First-principles data

At the DFT (PBEsol) level, NdSBr (space group No. 129) shows a Voigt–Reuss–Hill shear modulus of 28.13 GPa, a Young's modulus (Voigt–Reuss–Hill average) of 73.45 GPa, a C11 of 87.66 GPa, a C12 of 48.09 GPa, a C13 of 40.87 GPa and a C33 of 139.5 GPa. According to PET-OMat-S (machine-learned potential), Fe₇Mn₃PdNi₃ (space group No. 99) has a Voigt–Reuss–Hill shear modulus of 98.70 GPa, a Young's modulus (Voigt–Reuss–Hill average) of 243.5 GPa, a C11 of 333.6 GPa, a C12 of 22.86 GPa, a C13 of 107.5 GPa and a C33 of 228.2 GPa. According to PET-OMat-S (machine-learned potential), Ba2CoAgN2 (space group Pmmm) has a Voigt–Reuss–Hill shear modulus of 30.23 GPa, a Young's modulus (Voigt–Reuss–Hill average) of 79.60 GPa, a Γ-point frequency of the computational cell's topmost phonon branch of 713.1 cm-1, a Poisson's ratio (Hill) of 0.317, an isotropic aggregate V_P of 4.248 km/s and a polycrystalline transverse sound velocity of 2.201 km/s. At the PET-OMat-S (machine-learned potential) level, SrGa₂As₂ (space group No. 194) shows a Voigt–Reuss–Hill shear modulus of 35.74 GPa, a Young's modulus (Voigt–Reuss–Hill average) of 86.17 GPa, a C11 of 95.92 GPa, a C12 of 24.65 GPa, a C13 of 26.74 GPa and a C33 of 91.03 GPa. According to r2SCAN meta-GGA, vacancy-ordered double perovskite Rb₂SnCl₆ (on the lattice of Cs2SnCl6) has a Voigt–Reuss–Hill shear modulus of 4.89 GPa, a Young's modulus (Voigt–Reuss–Hill average) of 11.93 GPa, a C11 of 12.36 GPa, a C12 of 4.42 GPa and a C44 of 5.62 GPa. According to PET-MAD-S 1.6 (machine-learned potential), CdZn₅Se₂Te₄ (space group No. 156) has a Voigt–Reuss–Hill shear modulus of 22.48 GPa, a Young's modulus (Voigt–Reuss–Hill average) of 58.38 GPa, a C11 of 78.71 GPa, a C12 of 33.73 GPa, a C13 of 27.94 GPa and a C33 of 98.96 GPa. According to MACE-MPA-0+D3(BJ) (machine-learned potential), Ge₂SnSiO₈ (space group No. 47) has a Voigt–Reuss–Hill shear modulus of 126.0 GPa, a Young's modulus (Voigt–Reuss–Hill average) of 317.3 GPa, a Poisson's ratio (Hill) of 0.259, an isotropic aggregate V_P of 8.100 km/s, a polycrystalline transverse sound velocity of 4.620 km/s and a θ_D from elastic constants of 713.2 K. According to r2SCAN meta-GGA, K₂FeSe₂ (space group No. 72) has a Voigt–Reuss–Hill shear modulus of 11.27 GPa, a Young's modulus (Voigt–Reuss–Hill average) of 29.46 GPa, a maximum site-projected spin moment of 3.428 Bohr magnetons, a Poisson's ratio (Hill) of 0.307, an isotropic aggregate V_P of 3.477 km/s and a polycrystalline transverse sound velocity of 1.835 km/s.